Simulation summary

With ωB97M-V//r²SCAN+rVV10 with a CCSD(T) cluster correction, we obtain for the etch step (*O)3Si(OH) + HF(g) + HF(g) → (*O)2SiF(OH) + *OH + HF(g) (HF breaking the Si-O back bond, with a second HF as the proton's relay) on amorphous SiO2 (4.1 OH/nm²) (at a site where one Si atom starts bonded to O at 1.59, O at 1.61, O at 1.64, O at 1.65 Å, 1.45 nm² cell) (remark: not checked against measurements; one patch of a glass that a learned potential made; one site of one small amorphous model; the surface is metastable, as it has a lower form) a joint adsorption energy of both molecules prior to reaction, with negative values for bound states of -1.24 eV.